Computed values

r²SCAN+rVV10 run on P42/nmc tetragonal Hf0.5Zr0.5O2, Ga on 6.25% of cation sites, compensating O vacancies on 1.56% of O sites, -3% biaxial strain relative to the polar phase's (001) plane, lowest-energy orientation for this phase, one Hf15Zr15Ga2O63 SQS cell finished: effective coordination number of Ga = 4.0, mean bond length of Ga = 1.872 Å, effective coordination number of Hf = 6.3, mean bond length of Hf = 2.108 Å, effective coordination number of Zr = 6.5, mean bond length of Zr = 2.133 Å